Task: estimate the r2SCAN-L result for zinc-blende SnC in F-43m.
Answer: mixing energy relative to Sn and C in the Fd-3m structure 676.1 meV per atom

Q: What does RPA@r2SCAN give for SnC7 in P-43m, #215?
A: The mixing energy relative to Sn and C in the Fd-3m structure is 1300 meV per atom.